Simulation summary

At the GW (G₀W₀@HSE06) level, the Ir$_{Rh}$ defect in tetragonal CdRh$_{2}$O$_{4}$ in No. 141 (1 of 8 replaced) shows a calculated largest E$_{g}$ near the Fermi energy of 2.388 eV and a calculated E$_{gap}$ (HOMO-LUMO) of 2.388 eV.
At the sX-LDA level, the (110) face of tetragonal stannic sulfide in No. 122 (thickness t = 8.1 Å) (remark: doubtful: it includes the strain energy of another functional's geometry) shows a surface energy σ of 0.69 J/m2.
At the HSE12 level, the (100) surface of Al3PAs2 in I-4m2 (6.0 Å film) shows a calculated band gap of 1.10 eV.
At the GGA-PBEsol level, tetragonal BaRuO$_{4}$ in No. 88 (remark: not the ground state) shows a maximum spin magnetic moment on a single atom of 1.061 Bohr magnetons.
At the HSE level, monoclinic Sr$_{2}$ZnNAs in No. 11 shows a formation energy from the elements of -0.88 eV/atom.
According to r²SCAN, Mg2Hg2TeSe3 in Pm has a mean atomic volume of 29.5 Å3/atom.
According to vdW-DF, the Li$_{i}^{0}$ defect in trigonal NbW$_{3}$Se$_{5}$Te$_{3}$ in No. 156 (36-atom cell, μ$_{i}$ = μ$_{i}$(pure element)) (remark: doubtful: it includes the strain energy of another functional's geometry) has an E$_{f}$ of -0.29 eV.
At the GGA-PBEsol level, the Au$_{Ag}$ defect (14-fold site) in hexagonal Ag$_{4}$Zn$_{3}$ in No. 191 (25% Au-doped) (remark: doubtful: the cells may differ in a second way, such as a distortion that only some of them made, so their differences needn't come from the stated change) shows an average DOS within approximately ±0.4 eV of the Fermi level of 0.308 states/eV per atom.
At the r²SCAN level, C substituting for S in alpha-SnS in Pnma (1 in 16) shows a unit-cell parameter a of 10.99 Å, a unit cell dimension b of 3.880 Å, a length of lattice vector c of 4.668 Å, an average distance from the dopant site to its 3 nearest neighbors of 2.188 Å and a lattice volume change on a per-atom basis of -3.018 %.
At the r²SCAN level, a film with its surfaces parallel to the (010) planes of Ta$_{3}$Al (thickness t ≈ 10 Å (ordered-cell indices), Ga substitution at the outermost Al sites) shows an E$_{vac}$ − E$_{F}$ of 4.45 eV.
At the optB88-vdW level, the Hf$_{Ti}$ defect in rhombohedral TiW$_{6}$ in No. 166 (1 of 4 replaced) shows an average DOS within approximately ±0.4 eV of the Fermi level of 0.465 states/eV per atom.
According to GGA-PBEsol, the Sn$_{P}$ defect in triclinic In$_{3}$Al$_{3}$PAs$_{5}$ in No. 1 (1 of 4 replaced) has a ΔE$_{sub}$ of 1.84 eV.